Computed values

NbTi$_{3}$CN$_{3}$ (space group P4/mmm) by GGA-PBEsol (remark: without LO-TO splitting) => highest-frequency Γ mode without LO–TO splitting 666 cm⁻¹